Compound & Case & Method & Remark & Result \\
\hline
a-InZnO (In:Zn = 1:5) & Zn atom (bonded to 4 O; 3.21 Å from the defect) at an O vacancy holding one H (charge -1; as H on metal; the missing O was bonded to 4 Zn; nearest metals Zn at 1.7 Å, Zn at 1.8 Å, Zn at 1.9 Å, Zn at 2.1 Å and Zn at 3.2 Å) & LAK on r²SCAN geometries & such values missed their lab check; a learned potential made the glass; it may ionize in a larger cell; metals trap two of the electrons, and in HSE06 such forms are almost never as stable as charge +1 & ⁶⁷Zn C_Q 30.5 MHz \\
amorphous Ga-Zn oxide (Ga:Zn = 1:5) & Zn atom (bonded to 4 O at 1.93 to 2.02 Å), defect-free, quenched sample 7 & LAK on r²SCAN geometries & such values missed their lab check; a learned potential made the glass; the sign means little, as η is near 1 & ⁶⁷Zn C_Q 17.2 MHz \\
a-GaZnO (Ga:Zn = 1:2) & Zn atom (bonded to 4 O; 3.97 Å from the defect) at an O vacancy (charge 0; the missing O was bonded to 1 Ga and 2 Zn; nearest metals Zn at 1.6 Å, Zn at 1.6 Å, Ga at 1.6 Å, Zn at 3.3 Å and Zn at 3.4 Å) & HSE06 on r²SCAN geometries & such values missed their lab check; a learned potential made the glass & ⁶⁷Zn C_Q -28.9 MHz \\
a-GaZnO (Ga:Zn = 1:1) & Zn atom (bonded to 4 O at 1.88 to 2.28 Å), defect-free quenched configuration #4 & r²SCAN with semicore states & such values missed their lab check; a learned potential made the glass & ⁶⁷Zn C_Q 35.6 MHz \\
amorphous In-Zn oxide (In:Zn = 1:1) & Zn atom (bonded to 4 O at 1.92 to 2.07 Å), defect-free, quenched sample 5 & LAK on r²SCAN geometries & such values missed their lab check; a learned potential made the glass; the sign means little, as η is near 1 & ⁶⁷Zn C_Q -18.2 MHz \\
amorphous In-Ga-Zn oxide (In:Ga:Zn = 2:1:3) & Zn atom (bonded to 4 O; 2.45 Å from the defect) at interstitial H (charge -1; as a hydroxyl; nearest metals Zn at 2.4 Å, Zn at 2.5 Å, Ga at 2.5 Å, In at 2.8 Å and Ga at 3.0 Å) & r²SCAN & such values missed their lab check; a learned potential made the glass; metals trap two of the electrons, and in HSE06 such forms are almost never as stable as charge +1; includes a lasting rearrangement of the glass & ⁶⁷Zn C_Q 36.4 MHz; electric field gradient asymmetry parameter 0.55 \\
a-InZnO (In:Zn = 1:3) & Zn atom (bonded to 3 O and 1 H; to 4 O without the defect; 1.94 Å from the defect) at an O vacancy holding two H (charge +2; as one H on metal and a hydroxyl; the missing O was bonded to 1 In and 3 Zn; nearest metals In at 1.9 Å, Zn at 2.2 Å, Zn at 2.2 Å, Zn at 2.3 Å and In at 3.3 Å) & HSE06 on r²SCAN geometries & such values missed their lab check; a learned potential made the glass & ⁶⁷Zn C_Q 34.5 MHz \\
amorphous In-Zn oxide (In:Zn = 1:2) & Zn atom (bonded to 4 O; 3.77 Å from the defect) at an O vacancy holding two H (charge +2; as one H on metal and a hydroxyl; the missing O was bonded to 2 In and 2 Zn; nearest metals In at 2.1 Å, Zn at 2.1 Å, Zn at 2.4 Å, In at 2.8 Å and Zn at 3.0 Å) & LAK on r²SCAN geometries & such values missed their lab check; a learned potential made the glass & ⁶⁷Zn C_Q -16.7 MHz \\
amorphous InGaZnO_x (In/Ga/Zn molar ratio 1/3/6) & Zn atom (bonded to 4 O at 1.91 to 2.01 Å), defect-free quenched configuration #7 & r²SCAN with semicore states & such values missed their lab check; a learned potential made the glass & ⁶⁷Zn C_Q -16.7 MHz \\